{"compound": "4H-SiC", "space_group": "P63mc", "system": "C on Si's site next to P on Si's site, on the quasi-cubic site of Si and the quasi-cubic site of Si, net spin 1 μB at charge 0 and 0 μB at charge -1", "method": "DFT (r2SCAN)", "remark": "one charge is never the lowest (negative U); such energies were too low in their lab check", "vertical photoionization energy (electron release from charge -1) [eV]": 0.82, "vertical emission energy if radiative (hole capture at charge -1) [eV]": 1.78}
{"compound": "bixbyite In2O3", "system": "Ag_In, In site, CN = 6 (O), d_avg = 2.19 Å, M = 0 μB (q = 0), 1 μB (q = -1)", "method": "hybrid DFT (HSE06)", "remark": "such energies were too low in their lab check", "vertical photoionization energy (electron release from charge -1) [eV]": 1.65}
{"compound": "wurtzite GaN", "space_group": "P63mc", "system": "As_N-N_i pair, spin state with total moment 1 μB for defect charge 0 and 0 μB for defect charge -1", "method": "hybrid DFT (HSE06)", "remark": "the pair isn't bound at some charges; such energies were too low in their lab check", "vertical photoionization energy (electron release from charge -1) [eV]": 1.03, "vertical emission energy if radiative (hole capture at charge -1) [eV]": 2.19}
{"compound": "monoclinic Ga2O3", "system": "Ti_Ga-H_i pair, on Ga bonded to 6 O at 2.00 Å on average, magnetization 0 μB per cell at charge +2 and 1 μB per cell at charge +1, not the lowest-energy form at charge +1", "method": "hybrid DFT (HSE06)", "remark": "the pair isn't bound at some charges; such energies were too low in their lab check", "vertical photoionization energy (electron release from charge +1) [eV]": 2.09}
{"compound": "rutile SnO2", "space_group": "P42/mnm", "system": "Cr_Sn, spin state with total moment 2 μB for defect charge 0 and 3 μB for defect charge -1", "method": "DFT (r2SCAN)", "remark": "such energies were too low in their lab check", "vertical photoionization energy (electron release from charge -1) [eV]": 1.22, "vertical emission energy if radiative (hole capture at charge -1) [eV]": 0.55}
{"compound": "monoclinic HfO2", "space_group": "P21/c", "system": "Sn on Hf's site next to interstitial H, net spin 1 μB at charge -2 and 0 μB at charge -3", "method": "DFT (r2SCAN)", "remark": "one charge is never the lowest (negative U); the pair isn't bound at some charges; such energies were too low in their lab check", "vertical photoionization energy (electron release from charge -3) [eV]": 2.08}
{"compound": "cubic Y2O3", "space_group": "Ia-3", "system": "Zn on Y's site, on the Y site with 6 O neighbours at a mean 2.28 Å, net spin 3 μB at charge +2 and 2 μB at charge +1, in a metastable form at charge +2", "method": "hybrid DFT (HSE06)", "remark": "the same atoms are lower as another defect; the host also self-traps holes; such energies were too low in their lab check", "vertical photoionization energy (hole release from charge +2) [eV]": 1.26}
{"compound": "Cu2O", "space_group": "Pn-3m", "system": "Cl on O's site, net spin 1 μB at charge 0 and 0 μB at charge -1, in a metastable form at charge -1", "method": "DFT (r2SCAN)", "remark": "it has rearranged away from the named sites; one charge is never the lowest (negative U); such energies were too low in their lab check", "vertical photoionization energy (electron release from charge -1) [eV]": 0.31, "vertical emission energy if radiative (hole capture at charge -1) [eV]": 0.48, "vertical photoionization energy (hole release from charge 0) [eV]": 0.77}